Calculated properties

| Compound | System | Functional | Remark | ALD window lower temperature limit, 50–400 °C scan [°C] |
|---|---|---|---|---|
| thermal ALD of Ni on Ni(111) from Ni(CH2CHCH2)Cp, then O3 | doses: 10 Pa for 2 s then 100 Pa for 10 s, with 5 s purges | a mean-field microkinetic model on optB88-vdW//rev-vdW-DF2 (worse than guessing on published processes) | this model missed its lab check; the growth of metal is probably false, as such processes give oxides; the model has no sink for the precursor's carbon, so any that stays limits growth; saturation is unsure, as dense layers rebuild the surface | 250 |
| thermal atomic layer deposition of Co on Co(0001) from Co(CH₂CHCH₂)(CO)₃ and N₂O, with Co(CH₂CHCH₂)(CO)₃ dosed first | doses: 10 Pa for 2 s then 100 Pa for 10 s, with 5 s purges | a mean-field microkinetic model on optB88-vdW//rev-vdW-DF2 (worse than guessing on published processes) | this model missed its lab check; the model has no sink for the precursor's carbon, so any that stays limits growth; saturation is unsure, as dense layers rebuild the surface | 275 |